Relaxed structures from a DFT study of B on Ge's site next to P on Ge's site in Ge (Fd-3m); at the measured lattice

They can include metastable forms, forms that only their symmetry keeps from distorting, and reference structures, such as a clean host or a free molecule. Many lattices were held, and may come from another functional. Learned potentials proposed many of the starting structures, and made any amorphous part.

A supercell with the defect (1 B, 62 Ge and 1 P atoms), relaxed in r2SCAN:
64
Lattice="-11.3141 0.0001 0 -0.0001 11.3155 0 0 0 -11.3156" pbc="T T T"
P -1.949 9.367 -10.782
Ge -10.791 0.524 -10.749
Ge -4.929 0.709 -10.637
Ge -7.801 3.514 -10.608
Ge -2.119 3.531 -10.611
Ge -10.606 6.386 -10.637
Ge -4.918 6.397 -10.6
Ge -7.783 9.196 -10.611
Ge -0.686 2.083 -9.254
Ge -0.72 7.857 -9.272
Ge -9.231 10.63 -9.254
Ge -3.458 10.596 -9.272
Ge -6.355 2.109 -9.193
Ge -3.533 4.946 -9.197
Ge -9.206 4.96 -9.193
Ge -6.369 7.783 -9.197
Ge -7.801 0.705 -7.801
Ge -2.093 0.709 -7.801
Ge -10.609 3.514 -7.801
Ge -4.953 3.533 -7.777
Ge -7.781 6.362 -7.777
Ge -2.13 6.397 -7.812
Ge -10.606 9.222 -7.801
Ge -4.918 9.186 -7.811
Ge -9.197 2.117 -6.363
Ge -3.536 2.109 -6.375
Ge -6.368 4.947 -6.361
Ge -0.698 4.96 -6.374
Ge -9.206 7.779 -6.375
Ge -3.533 7.782 -6.36
Ge -6.355 10.617 -6.374
Ge -0.701 10.615 -6.361
Ge -10.608 0.707 -4.931
Ge -4.929 0.705 -4.928
Ge -7.782 3.532 -4.947
Ge -2.123 3.514 -4.929
Ge -10.609 6.386 -4.928
Ge -4.953 6.362 -4.948
Ge -7.801 9.192 -4.929
Ge -2.119 9.196 -4.946
Ge -6.366 2.117 -3.531
Ge -0.729 2.062 -3.477
Ge -9.197 4.949 -3.531
Ge -3.536 4.96 -3.523
Ge -6.355 7.779 -3.523
Ge -0.686 7.84 -3.498
Ge -9.252 10.586 -3.477
Ge -3.475 10.63 -3.498
Ge -7.799 0.707 -2.121
Ge -10.608 3.516 -2.121
Ge -4.929 3.514 -2.12
Ge -7.801 6.386 -2.12
Ge -2.093 6.386 -2.124
Ge -4.929 9.222 -2.124
Ge -1.981 0.524 -1.939
Ge -10.791 9.334 -1.939
Ge -9.252 2.062 -0.685
Ge -3.475 2.083 -0.728
Ge -0.7 4.947 -0.714
Ge -6.355 4.96 -0.715
Ge -9.231 7.84 -0.728
Ge -3.457 7.858 -0.695
Ge -6.368 10.615 -0.714
B -0.75 10.566 -0.664

A supercell with the defect (1 B, 62 Ge and 1 P atoms), relaxed in HSE06:
64
Lattice="-11.3141 0.0001 0 -0.0001 11.3155 0 0 0 -11.3156" pbc="T T T"
Ge -10.797 0.518 -10.751
P -1.951 9.365 -10.779
Ge -4.931 0.709 -10.636
Ge -7.802 3.512 -10.61
Ge -2.12 3.532 -10.61
Ge -10.605 6.384 -10.636
Ge -4.917 6.398 -10.602
Ge -7.783 9.195 -10.61
Ge -0.686 2.083 -9.255
Ge -0.72 7.86 -9.274
Ge -9.232 10.629 -9.255
Ge -3.456 10.595 -9.274
Ge -6.355 2.111 -9.194
Ge -3.532 4.949 -9.198
Ge -9.203 4.959 -9.194
Ge -6.366 7.783 -9.198
Ge -7.801 0.705 -7.801
Ge -2.095 0.709 -7.799
Ge -10.61 3.514 -7.801
Ge -4.952 3.535 -7.778
Ge -7.78 6.363 -7.778
Ge -2.128 6.398 -7.812
Ge -10.605 9.221 -7.799
Ge -4.918 9.187 -7.812
Ge -9.195 2.119 -6.364
Ge -3.536 2.112 -6.374
Ge -6.366 4.949 -6.364
Ge -0.699 4.959 -6.374
Ge -9.203 7.779 -6.374
Ge -3.532 7.783 -6.363
Ge -6.356 10.616 -6.374
Ge -0.701 10.615 -6.361
Ge -10.607 0.707 -4.932
Ge -4.929 0.705 -4.928
Ge -7.781 3.534 -4.949
Ge -2.12 3.512 -4.927
Ge -10.61 6.386 -4.929
Ge -4.952 6.363 -4.949
Ge -7.802 9.195 -4.927
Ge -2.12 9.195 -4.946
Ge -6.365 2.119 -3.533
Ge -0.728 2.059 -3.473
Ge -9.195 4.95 -3.533
Ge -3.536 4.959 -3.526
Ge -6.355 7.779 -3.526
Ge -0.686 7.841 -3.497
Ge -9.256 10.588 -3.473
Ge -3.474 10.629 -3.497
Ge -7.797 0.707 -2.122
Ge -10.607 3.517 -2.122
Ge -4.929 3.514 -2.119
Ge -7.801 6.386 -2.119
Ge -2.094 6.384 -2.124
Ge -4.931 9.221 -2.124
Ge -1.979 0.518 -1.933
Ge -10.797 9.336 -1.933
Ge -9.256 2.058 -0.686
Ge -3.474 2.083 -0.728
Ge -0.701 4.947 -0.714
Ge -6.355 4.96 -0.715
Ge -9.232 7.841 -0.728
Ge -3.455 7.861 -0.694
Ge -6.368 10.615 -0.714
B -0.753 10.562 -0.661

A supercell with the defect (1 B, 62 Ge and 1 P atoms), relaxed in PBEsol:
64
Lattice="-11.3141 0.0001 0 -0.0001 11.3155 0 0 0 -11.3156" pbc="T T T"
Ge -10.802 0.512 -10.753
P -1.942 9.373 -10.789
Ge -4.93 0.71 -10.637
Ge -7.803 3.511 -10.608
Ge -2.12 3.534 -10.61
Ge -10.604 6.385 -10.637
Ge -4.916 6.399 -10.605
Ge -7.781 9.196 -10.61
Ge -0.686 2.082 -9.259
Ge -0.717 7.862 -9.277
Ge -9.232 10.63 -9.259
Ge -3.453 10.598 -9.277
Ge -6.355 2.11 -9.193
Ge -3.532 4.949 -9.197
Ge -9.205 4.96 -9.193
Ge -6.366 7.783 -9.197
Ge -7.802 0.704 -7.801
Ge -2.094 0.71 -7.8
Ge -10.61 3.512 -7.801
Ge -4.952 3.534 -7.778
Ge -7.78 6.363 -7.778
Ge -2.125 6.398 -7.813
Ge -10.604 9.222 -7.8
Ge -4.917 9.19 -7.813
Ge -9.196 2.118 -6.363
Ge -3.537 2.11 -6.374
Ge -6.366 4.949 -6.363
Ge -0.699 4.959 -6.373
Ge -9.204 7.778 -6.374
Ge -3.532 7.783 -6.363
Ge -6.356 10.617 -6.373
Ge -0.7 10.616 -6.362
Ge -10.608 0.706 -4.93
Ge -4.929 0.705 -4.927
Ge -7.781 3.534 -4.948
Ge -2.123 3.511 -4.926
Ge -10.61 6.386 -4.927
Ge -4.952 6.363 -4.949
Ge -7.803 9.192 -4.926
Ge -2.12 9.195 -4.949
Ge -6.366 2.118 -3.532
Ge -0.732 2.057 -3.471
Ge -9.196 4.949 -3.532
Ge -3.537 4.96 -3.524
Ge -6.355 7.778 -3.524
Ge -0.686 7.845 -3.497
Ge -9.258 10.584 -3.471
Ge -3.47 10.63 -3.497
Ge -7.799 0.706 -2.121
Ge -10.608 3.515 -2.121
Ge -4.929 3.512 -2.119
Ge -7.802 6.386 -2.119
Ge -2.093 6.385 -2.125
Ge -4.93 9.222 -2.125
Ge -1.977 0.512 -1.927
Ge -10.802 9.338 -1.927
Ge -9.258 2.056 -0.682
Ge -3.47 2.082 -0.729
Ge -0.7 4.948 -0.714
Ge -6.356 4.959 -0.715
Ge -9.232 7.845 -0.729
Ge -3.452 7.863 -0.697
Ge -6.367 10.616 -0.714
B -0.754 10.561 -0.659

A supercell with the defect (1 B, 62 Ge and 1 P atoms), relaxed in RPBE:
64
Lattice="-11.3141 0.0001 0 -0.0001 11.3155 0 0 0 -11.3156" pbc="T T T"
Ge -10.805 0.509 -10.757
P -1.943 9.372 -10.787
Ge -4.929 0.711 -10.637
Ge -7.804 3.511 -10.609
Ge -2.12 3.534 -10.61
Ge -10.604 6.386 -10.637
Ge -4.914 6.401 -10.606
Ge -7.781 9.195 -10.61
Ge -0.683 2.082 -9.26
Ge -0.72 7.864 -9.278
Ge -9.232 10.632 -9.26
Ge -3.451 10.595 -9.278
Ge -6.355 2.11 -9.193
Ge -3.532 4.949 -9.197
Ge -9.205 4.96 -9.193
Ge -6.365 7.783 -9.197
Ge -7.802 0.704 -7.801
Ge -2.093 0.711 -7.8
Ge -10.61 3.513 -7.801
Ge -4.952 3.535 -7.778
Ge -7.779 6.363 -7.778
Ge -2.124 6.4 -7.815
Ge -10.604 9.222 -7.8
Ge -4.915 9.191 -7.815
Ge -9.197 2.118 -6.363
Ge -3.537 2.11 -6.374
Ge -6.366 4.949 -6.363
Ge -0.701 4.958 -6.373
Ge -9.204 7.778 -6.374
Ge -3.533 7.782 -6.364
Ge -6.357 10.615 -6.373
Ge -0.7 10.615 -6.362
Ge -4.952 6.363 -4.95
Ge -10.608 0.707 -4.93
Ge -4.929 0.704 -4.928
Ge -7.781 3.534 -4.949
Ge -2.122 3.511 -4.925
Ge -10.61 6.386 -4.928
Ge -7.804 9.193 -4.926
Ge -2.12 9.195 -4.949
Ge -6.366 2.118 -3.532
Ge -0.734 2.054 -3.469
Ge -9.197 4.948 -3.532
Ge -3.537 4.96 -3.524
Ge -6.355 7.778 -3.524
Ge -0.683 7.846 -3.497
Ge -9.26 10.581 -3.469
Ge -3.469 10.632 -3.497
Ge -7.8 0.707 -2.121
Ge -10.608 3.515 -2.121
Ge -4.929 3.513 -2.118
Ge -7.802 6.386 -2.118
Ge -2.093 6.386 -2.126
Ge -4.929 9.222 -2.126
Ge -1.974 0.51 -1.925
Ge -10.805 9.342 -1.925
Ge -9.26 2.054 -0.68
Ge -3.469 2.082 -0.731
Ge -0.7 4.947 -0.714
Ge -6.356 4.959 -0.713
Ge -9.232 7.846 -0.731
Ge -3.451 7.865 -0.694
Ge -6.367 10.616 -0.714
B -0.758 10.557 -0.656
